DFT results

Compound; System; Functional; Remark; Result
aqueous equilibrium [Sc(H2O)7]³⁺ ⇌ [Sc(OH)(H2O)5]²⁺ + H2O + H⁺; -; r2SCAN-D4/SMD//B3LYP-D4 with 12 explicit outer waters; "the same calculation in ωB97M-V/SMD missed its lab check; the method's mean absolute error on like measurements is 2.6 log units"; pK_a at 25 °C 0.4
Sb(OH)3(aq) + H2O = Sb(OH)4⁻ + H⁺; -; PBE0-D3(BJ)/SMD//B3LYP-D4 with no outer waters and a literature proton hydration energy; "the same calculation in ωB97M-V/SMD missed its lab check; the method's mean absolute error on like measurements is 4.1 log units"; pK_a at 25 °C 17.9
acid dissociation [Zr(C2O4)(OH)2(H2O)3] ⇌ [Zr(C2O4)(OH)3(H2O)]⁻ + H2O + H⁺ in aqueous solution; ligand, in any protonation state: oxalate; r2SCAN-D4/SMD//B3LYP-D4 with 12 explicit outer waters; "the same calculation in ωB97M-V/SMD missed its lab check; the method's mean absolute error on like measurements is 2.6 log units"; pK_a at 25 °C 4.2
reaction [VO(O2)2(H2O)]⁻(aq) ⇌ [VO(O2)2(OH)]²⁻(aq) + H⁺(aq); ligand, in any protonation state: peroxide; PBE0-D3(BJ)/SMD//B3LYP-D4 with 12 explicit outer waters; "the same calculation in ωB97M-V/SMD missed its lab check; the method's mean absolute error on like measurements is 2.2 log units"; pK_a at 25 °C 8.4
loss of H⁺ from H2S to give HS⁻ in water; ligand, in any protonation state: sulfide; r2SCAN-D4/SMD//B3LYP-D4 with 12 explicit outer waters; the method's mean absolute error on like measurements is 2.0 log units; pK_a at 25 °C 3.6
deprotonation of [HfCl(OH)3(H2O)2] to [HfCl(OH)4(H2O)]⁻ and H⁺ in aqueous solution; -; r2SCAN-D4/SMD//B3LYP-D4 with 12 explicit outer waters; "the same calculation in ωB97M-V/SMD missed its lab check; the method's mean absolute error on like measurements is 2.6 log units"; pK_a at 25 °C 3.7
aqueous-phase conversion of [Zn(HO2)(H2O)5]⁺ to [Zn(HO2)(OH)(H2O)3] with release of H2O and H⁺; ligand, in any protonation state: peroxide; PBE0-D3(BJ)/SMD//B3LYP-D4 with 12 explicit outer waters; "the same calculation in ωB97M-V/SMD missed its lab check; the method's mean absolute error on like measurements is 2.2 log units"; pK_a at 25 °C 7.1
acid dissociation [AgCl(H2O)2] ⇌ [AgCl(OH)]⁻ + H2O + H⁺ in aqueous solution; -; PBE0-D3(BJ)/SMD//B3LYP-D4 with no outer waters and a literature proton hydration energy; "the same calculation in ωB97M-V/SMD missed its lab check; the method's mean absolute error on like measurements is 4.1 log units"; pK_a at 25 °C 12.1
the aqueous equilibrium [ZrF2(OH)2(H2O)2] ⇌ [ZrF2(OH)3(H2O)]⁻ + H⁺; -; ωB97M-V/SMD//B3LYP-D4 with 12 explicit outer waters plus a DLPNO-CCSD(T) correction found without them; "the same calculation in ωB97M-V/SMD missed its lab check; the method's mean absolute error on like measurements is 1.9 log units"; pK_a at 25 °C 6.7
reaction [Fe(OH)3(H2O)]⁻(aq) ⇌ [Fe(OH)4]²⁻(aq) + H⁺(aq); -; r2SCAN-D4/SMD//B3LYP-D4 with no outer waters and a literature proton hydration energy; "the same calculation in ωB97M-V/SMD missed its lab check; the method's mean absolute error on like measurements is 4.0 log units"; pK_a at 25 °C 17.6
loss of H⁺ from C10H16N2O8 to give C10H15N2O8⁻ in water; ligand, in any protonation state: ethylenediaminetetraacetate; ωB97M-V/SMD//B3LYP-D4 with no outer waters and a literature proton hydration energy; "this method missed its lab check; the method's mean absolute error on like measurements is 3.0 log units"; "pK_a at 25 °C 1.6; ΔG°_rxn(25 °C) 9.2 kJ mol⁻¹"
loss of H⁺ from [Ru(C6H5N3)(H2O)5]²⁺ to form [Ru(C6H4N3)(H2O)5]⁺ in aqueous solution; ligand, in any protonation state: benzotriazole; PBE0-D3(BJ)/SMD//B3LYP-D4 with no outer waters and a literature proton hydration energy; "the same calculation in ωB97M-V/SMD missed its lab check; the method's mean absolute error on like measurements is 4.1 log units"; pK_a at 25 °C 4.3
loss of H⁺ from [Cd(C2H3N3)(H2O)5]²⁺ to form [Cd(C2H2N3)(H2O)5]⁺ in aqueous solution; ligand, in any protonation state: 1,2,4-triazole; r2SCAN-D4/SMD//B3LYP-D4 with no outer waters and a literature proton hydration energy; "the same calculation in ωB97M-V/SMD missed its lab check; the method's mean absolute error on like measurements is 4.0 log units"; pK_a at 25 °C 6.6
aqueous-phase conversion of [MoO2(OH)(H2O)3]⁺ to [MoO2(OH)2(H2O)] with release of H2O and H⁺; -; LC-ωPBE-D3(BJ)/SMD//B3LYP-D4 with no outer waters and a literature proton hydration energy; "the same calculation in ωB97M-V/SMD missed its lab check; the method's mean absolute error on like measurements is 4.1 log units"; pK_a at 25 °C -4.6
[RuO2(OH)(H2O)2]⁺(aq) = [RuO(OH)4](aq) + H⁺(aq); -; PBE0-D3(BJ)/SMD//B3LYP-D4 with no outer waters and a literature proton hydration energy; "the same calculation in ωB97M-V/SMD missed its lab check; the method's mean absolute error on like measurements is 4.1 log units; a closed shell was kept, though an open one is lower"; pK_a at 25 °C -9.8
the aqueous equilibrium C6H21N4³⁺ ⇌ C6H20N4²⁺ + H⁺; ligand, in any protonation state: triethylenetetramine; ωB97M-V/SMD//B3LYP-D4 with 12 explicit outer waters plus a DLPNO-CCSD(T) correction found without them; the method's mean absolute error on like measurements is 1.0 log units; pK_a at 25 °C 8.9
the aqueous equilibrium [Fe(NH3)2(H2O)4]³⁺ ⇌ [Fe(NH3)2(OH)(H2O)3]²⁺ + H⁺; -; ωB97M-V/SMD//B3LYP-D4 with 12 explicit outer waters; "this method missed its lab check; the method's mean absolute error on like measurements is 1.6 log units"; "pK_a at 25 °C 3.4; ΔG°_rxn(25 °C) 19.2 kJ mol⁻¹"
loss of H⁺ from NH2OH to give NH2O⁻ in water; ligand, in any protonation state: hydroxylamine; r2SCAN-D4/SMD//B3LYP-D4 with 12 explicit outer waters; the method's mean absolute error on like measurements is 2.0 log units; pK_a at 25 °C 8.4
the aqueous equilibrium [Zn(C3H4N2)(H2O)5]²⁺ ⇌ [Zn(C3H4N2)(OH)(H2O)3]⁺ + H2O + H⁺; ligand, in any protonation state: pyrazole; PBE0-D3(BJ)/SMD//B3LYP-D4 with no outer waters and a literature proton hydration energy; "the same calculation in ωB97M-V/SMD missed its lab check; the method's mean absolute error on like measurements is 4.1 log units"; pK_a at 25 °C 8.8
the aqueous equilibrium [Al(C2O4)(H2O)4]⁺ ⇌ [Al(C2O4)(OH)(H2O)3] + H⁺; ligand, in any protonation state: oxalate; ωB97M-V/SMD//B3LYP-D4 with 12 explicit outer waters; "this method missed its lab check; the method's mean absolute error on like measurements is 1.6 log units"; "pK_a at 25 °C 7.8; ΔG°_rxn(25 °C) 44.5 kJ mol⁻¹"
aqueous equilibrium [FeCl3(H2O)3]⁻ ⇌ [FeCl3(OH)]²⁻ + 2 H2O + H⁺; -; r2SCAN-D4/SMD//B3LYP-D4 with 12 explicit outer waters; "the same calculation in ωB97M-V/SMD missed its lab check; the method's mean absolute error on like measurements is 2.6 log units"; pK_a at 25 °C 9.0
dissociation of [ZrCl(OH)(H2O)6]²⁺ into [ZrCl(OH)2(H2O)3]⁺, H⁺ and 2 H2O in water; -; LC-ωPBE-D3(BJ)/SMD//B3LYP-D4 with no outer waters and a literature proton hydration energy; "the same calculation in ωB97M-V/SMD missed its lab check; the method's mean absolute error on like measurements is 4.1 log units"; pK_a at 25 °C -5.6
aqueous-phase conversion of [Ga(C4H4O6)(H2O)4]⁺ to [Ga(C4H3O6)(H2O)3] with release of H2O and H⁺; ligand, in any protonation state: L-tartrate; ωB97M-V/SMD//B3LYP-D4 with no outer waters and a literature proton hydration energy; "this method missed its lab check; the method's mean absolute error on like measurements is 4.1 log units"; "pK_a at 25 °C -1.8; ΔG°_rxn(25 °C) -10.1 kJ mol⁻¹"
loss of H⁺ from C3H4N2 to give C3H3N2⁻ in water; ligand, in any protonation state: imidazole; DLPNO-CCSD(T)/CBS//B3LYP-D4 plus ωB97M-V/SMD solvation with no outer waters and a literature proton hydration energy; "the same calculation in ωB97M-V/SMD missed its lab check; the method's mean absolute error on like measurements is 3.2 log units"; pK_a at 25 °C 18.2